Simulation summary

[r²SCANh] lithium tantalum oxide LiTaO3 [Pnma]: net magnetization = 0.00 μ_B/atom